Simulation summary

SnPt3S3Se5 (Pm), +1% biaxial strain in the (001) plane by r2SCAN+D3(BJ) => d_max from Pt to its first coordination shell 2.531 Å, (001) out-of-plane strain -1.766 %
Fe4PtPdNi2 (Cmmm) by DFT-PBEsol => d_max from Pt to its first coordination shell 2.614 Å
Nb4CoPt3Al4 (Pm), uniaxial strain ε = -0.8% along [010] by DFT-r2SCAN => d_max from Pt to its first coordination shell 2.542 Å, average Poisson strain 0.341 %
MnPt2Al (Cmmm), +3% biaxial strain in the (010) plane by DFT-PBEsol (remark: not the ground state) => d_max from Pt to its first coordination shell 2.928 Å, (010) out-of-plane strain -3.756 %